Computed values

According to DFT-PBEsol, a single Ru adatom at a close-packed step on the Pd(100) surface (remark: the adatom is metastable, as it's lower once it enters or rearranges the surface) has a first-neighbour Pd distance at the step foot of 2.49 Å, an adatom Bader charge at the step's foot of 0.34 e and an absolute Hirshfeld spin moment at the foot of the step of 2.30 μ_B. At the r²SCAN+rVV10 level, a gain peak (mostly the O-H stretch of hydrogen-bonded OH bonded to Si) in the infrared difference spectrum (after less before, reacting groups only, field normal to the surface, 20 cm-1 line width) of the step O-SiMe3* + InMe3 → O-InMe2* + SiMe4 (earlier: SiMe3(NMe2) binds at O-H and loses NMe2 as HNMe2) on hydroxylated (101) face of α-cristobalite SiO$_{2}$ with 4.9 OH nm⁻² present as single silanols (A$_{cell}$ = 1.6 nm²) (remark: not checked against measurements; the product may have lower forms) shows an infrared intensity per cell of a single line as high as the gain peak of 5.9 km/mol. According to r²SCAN+rVV10, a Cl atom (in Cl4W; bonded to W, and to Co of the surface; one of 2 alike) of reacted WCl6 (split into Cl4W (on Co) and 2 × Cl (on Co)) on clean Co(0001) (θ = 1.19 nm⁻²) (remark: other products may be lower) has a r(Cl-W) of 2.34 Å, a bond length between adsorbate Cl and surface Co of 2.57 Å and a vertical offset Δz from the highest non-H atom of the pre-adsorption surface of 2.6 Å. According to DFT-r2SCAN, interstitial H in amorphous In-Hf oxide (In:Hf = 5:1) (155-atom sample no. 4) (remark: a learned potential made the glass; not checked against measurements) has a mean energy over all O sites relative to the most stable form found, charge +1 of 0.87 eV and a standard deviation of the energy over all O sites, charge +1 of 0.39 eV. According to r²SCAN on r²SCAN+rVV10 geometries, Ti-for-Al substitution at the (10-10) 180° domain wall of wurtzite-structure AlN (zigzag inversion domain wall IDB*, defect charge +1, one defect in every 185 Å² of wall plane, wall held planar throughout its motion) (remark: not checked against measurements) has a domain-wall motion barrier without the defect, for the same wall area of 6.017 eV. At the r²SCAN+rVV10 level, the band of the Hf-N stretch of N bonded to two C and Hf (mixed with the rock of CH3 bonded to N; 2 modes per cell) at the reacting site after the step N-H* + Hf(NMe2)4 → N-Hf(NMe2)3* + HNMe2 on AlN(10-10), with one NH2 on each top Al and one H on each top N (0.9 nm² cell) (remark: noisy force constants; the product may have lower forms) shows an intensity-weighted band center in the harmonic approximation of 530 cm⁻¹ and a harmonic wavenumber with deuterium substituted for hydrogen of 467 cm⁻¹. According to r²SCAN+rVV10, initially clean rutile GeO$_{2}$(110) with 3.7 adsorbed HBr molecules per nm² (A = 1.07 nm² per surface cell) (remark: sensitive to the slab's thickness) has a q_Br from Bader charge analysis, averaged over added Br with 1 Ge in the first coordination shell of -0.50 e and a mean bonded Br-Ge interatomic distance, added Br attached to 1 Ge of 2.435 Å. At the DFT-r2SCAN level, an O vacancy near the interface of ZrO2/SiO2 on Si(001) (2.3 Å into the amorphous SiO2 from interface 3, the second interface of SiO2 with ZrO2, at a site bonded to 2 Si) (remark: one site in one model; one charge is only metastable; not converged with the cell's size; the same calculation in HSE06 missed its lab check) shows a (+1/0) charge transition level above the Si VBM of -1.22 eV. At the DFT-PBEsol level, Ag solute at the Σ3 (112)[1-10] STGB in fcc Rh (one solute per 0.71 nm² of boundary area) (remark: the same calculation in r2SCAN missed its lab check) shows an E$_{seg}$ at the most favorable segregation site, relative to a substitutional site in bulk Rh (negative if bound) of -0.37 eV. According to HSE06 ΔSCF on r²SCAN+rVV10 geometries, a C atom (bonded to 3 H and C; C-C 1.49 Å) of intact adsorbed acetylacetone (enol) on hydroxylated m-HfO$_{2}$(-111) with 2.3 terminal OH, 2.3 bridging OH and 2.3 H$_{2}$O per nm² (θ = 0.76 nm⁻²) (remark: not checked against measurements; at best metastable, as a reacted form is lower) has a ΔE$_{B}$(C 1s) relative to C bound to 3 H and C (non-H neighbor at 1.50 Å) in the free Hacac molecule of -0.47 eV. According to PBEsol on HSE06 geometries, a nearest-neighbor Ti$_\text{Si}$–P$_\text{Si}$ pair in beta-Si$_{3}$N$_{4}$ (P6$_{3}$/m) (spin-1/2 center with charge 0 and roughly C1 symmetry) has a total spin population on the N atoms of 0.15 electrons, a total spin population on the P atoms of 0.02 electrons, a total spin population on the Si atoms of 0.11 electrons and a total spin population on the Ti atoms of 0.72 electrons. According to RPBE//r²SCAN+rVV10, the etch step (*Ge)3GeH + F(g) → (*Ge)3Ge• + HF(g) (F• taking H) on Ge(111), with one H on each top Ge atom (1.25 nm² cell) (remark: not checked against measurements) has a ΔE (separated reactants → separated products) of -3.00 eV. According to rev-vdW-DF2, N$_{2}$H$_{4}$ adsorbed on Ir(111) already carrying 2.9 PF$_{3}$ adsorbates per square nanometre (lateral cell area: 1.03 nm²) (remark: this method missed its lab check on clean surfaces) has an E$_{ad}$ (negative = bound) of -1.80 eV and a change in adsorption energy relative to the clean surface (positive = weaker binding) of -0.07 eV. According to RPBE, O_1 on Ta(100) (remark: not checked against measurements) has a ΔE$_{ads}$ from the free atom (negative = exothermic) of -7.272 eV. At the rev-vdW-DF2//r²SCAN+rVV10 level, the etch step (*Ge)2(*SiH)Ge• + CF3I(g) → (*Ge)2(*SiH)GeI + CF3(g) (the dangling bond taking I from CF3I) on (100) surface of Si$_{0.5}$Ge$_{0.5}$ in the 2×1 reconstruction with one H at each end of every dimer (1.22 nm² slab model) (remark: r2SCAN+rVV10 missed its lab check on barriers; no saddle was found; one random arrangement of the alloy; semilocal DFT tends to lower or remove radicals' barriers; the barrier from the intact adsorbed state is unknown) shows a maximum energy increase from any state to any later state along the reaction path, counting desorption of 0.15 eV. At the LAK on r²SCAN geometries level, a Ga atom (bonded to 4 O; 3.91 Å from the defect) (the higher in coupling of 2 such) at interstitial H (charge -1; as H on metal; nearest metals Ga at 1.6 Å, Ga at 1.7 Å, Ga at 2.8 Å, Ga at 3.0 Å and Ga at 3.1 Å) in Ga-Zn-O in the amorphous phase (Ga:Zn at. ratio 5:1) (remark: such values missed their lab check; a learned potential made the glass; usually not the lowest form at this charge) shows a nuclear quadrupole coupling constant C_Q of ⁷¹Ga of 23.7 MHz.